B11 TiAu / DFT (r2SCAN) / shear modulus: 69 GPa / Young's modulus: 180 GPa
Ti2MnCu (Fm-3m), double counting: fixed, bands: pbesol, kelvin: 600 / PBEsol+DMFT at 600 K with a fixed double counting, paramagnetic / paramagnet's gap by DMFT: 0.0 eV / mass enhancement by DMFT: 1.17 / electronic heat capacity coefficient γ by DMFT, per formula unit: 10.7 mJ/(mol K²) / paramagnet's largest lasting local moment along one axis by DMFT: 0.17 μB / largest instantaneous local moment along one axis by DMFT: 1.86 μB
BaYFe2O5 (Pmma, No. 51) / r²SCAN+U / largest atomic moment: 3.73 μB / magnetisation: 0.00 T / lead of parallel spins over the best other order: -169 meV per magnetic atom
RbMnF4·H2O (C2/c, No. 15) / r²SCAN+U / bulk modulus: 26 GPa
monoclinic VO2 (P2_1/c, No. 14) / r²SCAN+U / formation energy: -2.5 eV/atom; vs lab value: formation enthalpy -714.1 kJ/mol, or -2.467 eV/atom (298 K)
NiPdSi2 (P2_1/m, No. 11) / DFT (r2SCAN) / formation energy: -0.5 eV/atom
RbLi2Sb (Pmmn) / r²SCAN+rVV10 / shear modulus: 12 GPa / Young's modulus: 30 GPa
Au3HfTe4 (P-43m, No. 215) / RPA, on the same equation / energy given off on taking up O2 by the RPA: 10.01 eV per molecule
Zr5ZnPb3 (11-20) surface (P6_3/mcm, No. 193) / DFT (r2SCAN) / surface energy: 1.5 J/m2
rutile MnF2 (P4_2/mnm, No. 136) / r²SCAN+U / bulk modulus: 94 GPa; vs lab value: bulk modulus 88.3 GPa (rutile, single crystal, 293 K, from measured elastic constants, ultrasonic light diffraction)
Ti6Al2N (I4/mmm) / PBEsol+DMFT at 600 K with a fixed double counting / magnetic ions' share of the states at the poorer edge of the gap by DMFT, taken as 0 if there is no gap or a wide band sets it: 0.00 %
AlGeTe (R-3m) / hybrid DFT (HSE06) / computed band gap: 1.3 eV